Calculated properties

RuCoNi2(11-20) (P-6m2, #187), 5.1 Å thick / PBEsol+DMFT / largest lasting moment of a d shell in the paramagnet: 1.671 μB / largest instantaneous moment of a d shell: 1.890 μB
Fe2Al3(001) (I4/mmm, #139), 14.2 Å thick / PBEsol+DMFT / largest lasting moment of a d shell in the paramagnet: 0.277 μB / largest instantaneous moment of a d shell: 1.625 μB / mass enhancement of the quasiparticles: 1.413
TiMnRh2(110) (P4/mmm, #123), 4.3 Å thick / PBEsol+DMFT / largest lasting moment of a d shell in the paramagnet: 4.007 μB / largest instantaneous moment of a d shell: 4.096 μB
Ni2AlO4 (I41/amd, #141), neutral Ni vacancy, simulation box of 28 atoms / PBEsol+DMFT / largest lasting moment of a d shell in the paramagnet: 1.829 μB / largest instantaneous moment of a d shell: 1.872 μB
CrCo5Ga4(110) (P4/mmm, #123), 4.0 Å thick / PBEsol+DMFT / largest lasting moment of a d shell in the paramagnet: 0.966 μB / largest instantaneous moment of a d shell: 2.283 μB / mass enhancement of the quasiparticles: 2.637
YFe6Si6 (P6/mmm), (10-11) surface, 3.7 Å film / PBEsol+DMFT / largest lasting moment of a d shell in the paramagnet: 1.711 μB / largest instantaneous moment of a d shell: 2.278 μB / mass enhancement of the quasiparticles: 3.877
KNaPdSe2 (Cmc21, #36), Al atom occupying a Pd lattice site, substitution level 1/6 / PBEsol+DMFT / largest lasting moment of a d shell in the paramagnet: 0.176 μB / largest instantaneous moment of a d shell: 0.778 μB
MnFeAs(10-10) (P-62m, #189), 5.4 Å thick / PBEsol+DMFT / largest lasting moment of a d shell in the paramagnet: 3.576 μB / largest instantaneous moment of a d shell: 3.714 μB
FeGa (R-3m, #166) / PBEsol+DMFT / largest lasting moment of a d shell in the paramagnet: 1.635 μB / largest instantaneous moment of a d shell: 2.237 μB
La3CoAl3Sn2 (P31m) / PBEsol+DMFT / largest lasting moment of a d shell in the paramagnet: 0.283 μB / largest instantaneous moment of a d shell: 1.480 μB
CuMoO4 (Cmcm), neutral Mo vacancy, 36-atom cell / PBEsol+DMFT / largest lasting moment of a d shell in the paramagnet: 0.951 μB / largest instantaneous moment of a d shell: 1.050 μB
Zr6MnSi2 (P-62m, #189), Bi atom occupying a Si lattice site, dopant: Bi, 25% / PBEsol+DMFT / largest lasting moment of a d shell in the paramagnet: 0.594 μB / largest instantaneous moment of a d shell: 2.087 μB
MoPd2 (Immm, #71) / PBEsol+DMFT / largest lasting moment of a d shell in the paramagnet: 0.173 μB / largest instantaneous moment of a d shell: 1.845 μB / mass enhancement of the quasiparticles: 1.153
Mg6Ir2Rh (P-3m1), (0001) surface, 8.4 Å film / PBEsol+DMFT / largest lasting moment of a d shell in the paramagnet: 0.039 μB / largest instantaneous moment of a d shell: 0.890 μB / mass enhancement of the quasiparticles: 1.015
YFe6Ga6 (Immm, #71), neutral Fe on the Ga site (site 2 of 3), simulation box of 26 atoms / PBEsol+DMFT / largest lasting moment of a d shell in the paramagnet: 1.918 μB / largest instantaneous moment of a d shell: 2.455 μB
Li6Nb2O7 (P-1) / PBEsol+DMFT / largest lasting moment of a d shell in the paramagnet: 0.000 μB / largest instantaneous moment of a d shell: 1.389 μB